compound  case  method  remark  mean surface-adsorbate N-Al bond length [Å]  mean fragment charge (Bader) for the largest adsorbed piece of a molecule [e]  change in cell dipole moment relative to the uninhibited surface, positive with the positive end outward [e Å]
amorphous Al₂O₃ with 7.2 OH/nm²  inhibitor layer of aniline (bound by aniline + OH* → C6H6N* + H2O), inhibitor coverage 0.9 nm⁻² (molecules), 1.11 nm² cell  r2SCAN+rVV10  one patch of a glass that a learned potential made; the slab has a lower form  1.84  -0.84  -0.16